{"formula": "InGaAlP₃", "sg": "P3m1", "xc": "DFT (PBE)", "mh* (harmonic average over directions) [m_0]": 0.247}